{"formula": "amorphous InGaZnO4 of low density (4.75 g/cm³)", "case": "O atom (bonded to 1 In, 1 Ga and 1 Zn; 3.42 Å from the defect) at an O vacancy (charge 0; the missing O was bonded to 1 In and 1 Ga; nearest metals In at 1.6 Å, Ga at 1.6 Å, In at 3.2 Å, Zn at 3.6 Å and Ga at 3.8 Å)", "xc": "HSE06 on r²SCAN geometries", "remark": "such values missed their lab check; a learned potential made the glass", "¹⁷O quadrupolar coupling constant C_Q [MHz]": 4.63}
{"formula": "amorphous In-Ga-Zn-O (In:Ga:Zn = 2:3:1)", "case": "O atom (bonded to 2 In and 2 Ga at 2.00 to 2.24 Å), melt-quench model no. 2, without defects", "xc": "HSE06 on r²SCAN geometries", "remark": "such values missed their lab check; a learned potential made the glass; the sign means little, as η is near 1", "¹⁷O quadrupolar coupling constant C_Q [MHz]": -2.09}
{"formula": "non-crystalline Ga-Zn oxide of metal composition Ga:Zn = 2:1", "case": "O atom (bonded to 2 Ga and 1 Zn at 1.87 to 1.91 Å), melt-quench model no. 2, without defects", "xc": "HSE06 on r²SCAN geometries", "remark": "such values missed their lab check; a learned potential made the glass", "¹⁷O quadrupolar coupling constant C_Q [MHz]": 5.38}
{"formula": "non-crystalline In-Zn oxide of metal composition In:Zn = 1:3", "case": "O atom (bonded to 1 In and 3 Zn; 3.72 Å from the defect) at interstitial H (charge +1; as a hydroxyl; nearest metals Zn at 2.5 Å, Zn at 2.5 Å, Zn at 2.6 Å, Zn at 2.6 Å and Zn at 2.6 Å)", "xc": "r2SCAN", "remark": "such values missed their lab check; a learned potential made the glass; includes a lasting rearrangement of the glass", "¹⁷O quadrupolar coupling constant C_Q [MHz]": -3.44, "EFG asymmetry parameter η": 0.28}
{"formula": "amorphous In-Ga-Zn oxide (In:Ga:Zn = 3:1:2)", "case": "O atom (bonded to 2 In and 1 Ga; 3.83 Å from the defect) at an O vacancy holding two H (charge 0; as two H on metals; the missing O was bonded to 1 In, 1 Ga and 2 Zn; nearest metals Zn at 1.9 Å, Ga at 1.9 Å, Zn at 2.2 Å, In at 2.8 Å and Ga at 3.4 Å)", "xc": "LAK on r²SCAN geometries", "remark": "such values missed their lab check; a learned potential made the glass", "¹⁷O quadrupolar coupling constant C_Q [MHz]": 5.23}
{"formula": "amorphous In-Ga-Zn oxide (In:Ga:Zn = 4:1:1)", "case": "O atom (bonded to 3 In; 3.10 Å from the defect) at an O vacancy (charge 0; the missing O was bonded to 3 In; nearest metals In at 1.5 Å, In at 1.9 Å, In at 2.9 Å, In at 3.5 Å and In at 3.7 Å)", "xc": "HSE06 on r²SCAN geometries", "remark": "such values missed their lab check; a learned potential made the glass; the structure isn't a minimum in HSE06", "¹⁷O quadrupolar coupling constant C_Q [MHz]": 4.99}
{"formula": "non-crystalline Ga-Zn oxide of metal composition Ga:Zn = 5:1", "case": "O atom (bonded to 3 Ga; 3.44 Å from the defect) at interstitial H (charge -1; as H on metal; nearest metals Ga at 1.7 Å, Ga at 2.0 Å, Ga at 2.2 Å, Ga at 2.7 Å and Ga at 2.9 Å)", "xc": "LAK on r²SCAN geometries", "remark": "such values missed their lab check; a learned potential made the glass; usually not the lowest form at this charge; the sign means little, as η is near 1", "¹⁷O quadrupolar coupling constant C_Q [MHz]": 5.20}
{"formula": "amorphous In-Ga-Zn-O (In:Ga:Zn = 1:3:6)", "case": "O atom (bonded to 1 Ga and 2 Zn; 2.92 Å from the defect) at an O vacancy holding one H (charge +1; as H on metal; the missing O was bonded to 1 Ga and 3 Zn; nearest metals Zn at 1.8 Å, Zn at 1.9 Å, Zn at 2.3 Å, Ga at 2.8 Å and Zn at 3.3 Å)", "xc": "r2SCAN", "remark": "such values missed their lab check; a learned potential made the glass", "¹⁷O quadrupolar coupling constant C_Q [MHz]": 5.08, "EFG asymmetry parameter η": 0.83}
{"formula": "non-crystalline In-Ga oxide of metal composition In:Ga = 3:1", "case": "O atom (bonded to 4 In; 3.98 Å from the defect) (the lower in coupling of 2 such) at an O vacancy holding two H (charge +2; as one H on metal and a hydroxyl; the missing O was bonded to 1 In and 2 Ga; nearest metals Ga at 1.7 Å, Ga at 2.2 Å, In at 2.4 Å, In at 3.2 Å and Ga at 3.4 Å)", "xc": "LAK on r²SCAN geometries", "remark": "such values missed their lab check; a learned potential made the glass; includes a lasting rearrangement of the glass", "¹⁷O quadrupolar coupling constant C_Q [MHz]": -1.22}
{"formula": "amorphous In-Ga-Zn oxide (In:Ga:Zn = 3:1:1)", "case": "O atom (bonded to 3 In; 3.47 Å from the defect) at an O vacancy holding one H (charge +1; as H on metal; the missing O was bonded to 3 In and 1 Ga; nearest metals Ga at 2.0 Å, In at 2.3 Å, In at 2.4 Å, In at 2.5 Å and In at 2.9 Å)", "xc": "LAK on r²SCAN geometries", "remark": "such values missed their lab check; a learned potential made the glass", "¹⁷O quadrupolar coupling constant C_Q [MHz]": 4.57}
{"formula": "non-crystalline In-Ga oxide of metal composition In:Ga = 1:1", "case": "O atom (bonded to 1 In and 2 Ga at 1.86 to 2.17 Å), melt-quench model no. 4, without defects", "xc": "LAK on r²SCAN geometries", "remark": "such values missed their lab check; a learned potential made the glass", "¹⁷O quadrupolar coupling constant C_Q [MHz]": 3.78}
{"formula": "amorphous In-Ga-Zn-O (In:Ga:Zn = 1:1:2)", "case": "O atom (bonded to 1 In, 1 Ga and 2 Zn; 3.81 Å from the defect) at an O vacancy (charge +2; the missing O was bonded to 2 In and 2 Zn; nearest metals In at 2.0 Å, Zn at 2.4 Å, In at 2.5 Å, Zn at 3.2 Å and Zn at 3.3 Å)", "xc": "HSE06 on r²SCAN geometries", "remark": "such values missed their lab check; a learned potential made the glass; includes a lasting rearrangement of the glass", "¹⁷O quadrupolar coupling constant C_Q [MHz]": 2.75}
{"formula": "amorphous In-Ga-Zn-O (In:Ga:Zn = 2:1:1)", "case": "O atom (bonded to 2 In and 1 Zn at 1.96 to 2.07 Å), melt-quench model no. 2, without defects", "xc": "r2SCAN", "remark": "such values missed their lab check; a learned potential made the glass", "¹⁷O quadrupolar coupling constant C_Q [MHz]": 5.14, "EFG asymmetry parameter η": 0.59}
{"formula": "amorphous In-Ga-Zn-O (In:Ga:Zn = 1:2:1)", "case": "O atom (bonded to 2 In, 1 Ga and 1 Zn at 1.87 to 2.48 Å), melt-quench model no. 4, without defects", "xc": "r²SCAN with semicore states", "remark": "such values missed their lab check; a learned potential made the glass; the sign means little, as η is near 1", "¹⁷O quadrupolar coupling constant C_Q [MHz]": 2.75}
{"formula": "non-crystalline In-Zn oxide of metal composition In:Zn = 1:2", "case": "O atom (bonded to 2 In and 2 Zn at 1.98 to 2.36 Å), melt-quench model no. 1, without defects", "xc": "r2SCAN", "remark": "such values missed their lab check; a learned potential made the glass", "¹⁷O quadrupolar coupling constant C_Q [MHz]": 2.15, "EFG asymmetry parameter η": 0.38}
{"formula": "amorphous In-Ga-Zn-O (In:Ga:Zn = 2:2:1)", "case": "O atom (bonded to 2 In and 1 Ga at 1.81 to 2.24 Å), melt-quench model no. 5, without defects", "xc": "LAK on r²SCAN geometries", "remark": "such values missed their lab check; a learned potential made the glass", "¹⁷O quadrupolar coupling constant C_Q [MHz]": 4.38}